DFT results

When P incorporated on the Si sublattice adjacent to a C interstitial in 4H-SiC (4H polytype, charge 0, spin 1/2, on the hexagonal site of Si, about Cs symmetry, nucleus: C with 4 Si at 1.85 to 1.89 Å, 3.76 Å from the atom with the most spin, mean of 2 alike) is calculated with r2SCAN on HSE06 geometries, the net spin on the atom (in its Voronoi cell) is 0.023 electrons.

We ran DD-PBE0 on HSE06 geometries on a substitutional As dopant adjacent to a substitutional Pt dopant in Si (charge -1, spin 1, about C3v symmetry, nucleus: Pt with 3 Si at 2.31 Å and 1 As at 2.42 Å, part of the defect and with the most spin) (remark: the ground state is unsure; sensitive to the k-mesh) and found that its net spin on the atom (in its Voronoi cell) is 0.428 electrons.